At the r2SCAN-D4/SMD//B3LYP-D4 level, Si–O bond cleavage in Si(OH)₃-OSiF₃ (a cluster model of SiO₂) by H₃PO₄ in aqueous solution (3 further explicit waters, etchant at 1 mol/L, associative path) (remark: this method missed its lab check) shows a ΔG(INT) vs. separated reactants (adduct, 25 °C) of 20.5 kJ/mol.

According to binary-encounter-Bethe (BEB) theory on G0W0 levels//ωB97X-D3(BJ), gaseous Te(iPr)Cl (name: chloro(isopropyl)tellurium) (remark: this method missed its lab check) has a peak electron-impact total ionization cross section (TICS) of 17.9 Å².

At the r2SCAN + T-matrix and Boltzmann transport level, an interstitial Zn atom (Znᵢ) in c-boron nitride (neutral, 1e20 defects/cm³) (remark: this method missed its lab check) shows a k_L (T = 200 K) of 316 W/(m·K), a k_L (T = 400 K) of 200 W/(m·K) and a k_L (T = 600 K) of 181 W/(m·K).

At the HSE06 level, a Ga vacancy near the Al₂O₃/As-terminated In₀.₅Ga₀.₅As(001) interface (2.4 Å into the In0.5Ga0.5As from interface 2, the lower As-terminated (001) face of In0.5Ga0.5As against Al2O3, at a site bonded to 4 As) (remark: one site in one model; this method missed its lab check) shows a 75As isotropic hyperfine interaction at the main spin-bearing atom, charge state -2 of 22.4 MHz.

According to HSE06 ΔSCF, an O atom (bonded to 2 Si at 1.61 to 1.62 Å with an angle of 165°; 2.4 Å from the defect's centre; 3.0 Å into the amorphous SiO2 from the interface) at an O vacancy (charge 0; 0.9 Å into the amorphous SiO2 from the interface) in a stack of SiO₂/Si(110) (remark: atoms' shifts narrowly missed their lab check; one small model of the interface) has an O 1s CLS vs. mean BE inside defect-free a-SiO₂ of -0.29 eV.

At the r2SCAN+rVV10 level, MeOH adsorbed on amorphous Si3N4 with 4.3 F and 4.3 NH per nm² (coverage 0.86 per nm², intact) (remark: one small patch, and a learned potential made the glass; the surface is metastable, as it has a lower form) shows a Q_Bader(adsorbate), net of -0.03 e and a vacuum level shift ΔE_vac due to adsorption of -0.46 eV.

At the ωB97M-V/SMD//B3LYP-D4 level, the first transition state in the aqueous cleavage of the Si-Sb bond of SiH2(OH)-SbH2 (a cluster model of antimony-doped silicon) by NH2O⁻ (3 further explicit waters, etchant at 1 mol/L, associative path; at this point: Si-O forms) shows a bond order (Wiberg) of the Si–Sb linkage to the departing fragment of 0.94, an intrinsic atomic orbital partial charge on the central silicon atom of 0.89 e, a charge of the departing Sb atom in the intrinsic atomic orbital basis of 0.12 e and a Wiberg bond order (WBO) of the forming silicon–oxygen bond of 0.16.

At the HSE06 level, Rh on Pb's site in Pb2ZrTiO6 (R3m) (on the 3a site with 9 O neighbours at a mean 2.77 Å) (remark: less sure for a partly filled d or f shell; a charge may not be stable; the host's gap is unsure) shows a (4+/3+) charge transition level above the VBM of 0.34 eV, a (4+/3+) charge transition level below the CBM of 3.58 eV, a (3+/2+) charge transition level above the VBM of 0.42 eV, a (3+/2+) charge transition level below the CBM of 3.50 eV, a (2+/+) charge transition level above the VBM of 0.46 eV and a (2+/+) charge transition level below the CBM of 3.46 eV.